Sr2Rh3CuAs4 (P-4m2); DFT-r2SCAN; reflectance (450 nm) 33 %; reflectance (550 nm) 46 %; reflectance (633 nm) 56 %; reflectance (650 nm) 58 %